Compound & Symmetry & Case & Method & Calculated band gap [eV] \\
\hline
orthorhombic Ca$_2$Rh$_3$ & Immm & - & HSE12s & 0.0 \\
tetragonal Cu$_2$CaGeTe$_4$ & I-42m & -2.4% biaxial strain parallel to (100), zero out-of-plane strain & HSE03 & 1.2 \\
TaPd & P4/nmm & -0.8% uniaxial strain along [100] & HISS & 0.0 \\
Ga5PAsSb3 & R3m & on the lattice of Al5PAsSb3 & r2SCAN+rVV10 & 0.0 \\
Rb2K2BeAsP & R3m & - & r2SCAN0 & 2.3 \\
TiMo3N4 & P-3m1 & - & HSE06 & 0.0 \\
cubic WMnFeAl & F-43m & biaxially strained by +1% in the (001) plane & BEEF-vdW & 0.0 \\
monoclinic Ba$_2$LaTaO$_6$ & C2/m & biaxially strained by -1% in the (001) plane & HSE06 & 5.1 \\
orthorhombic Ag$_4$Cu & Fmmm & - & HSE06 & 0.0 \\
tetragonal TiNbWAl & I4/mmm & - & r2SCAN & 0.0 \\
Pd8NiPt & Cmmm & - & PBEsol+DMFT & 0.0 \\
tetragonal Ta$_4$GaSi & I422 & lattice fixed to that of Zr$_4$GaSi & PBEsol & 0.0 \\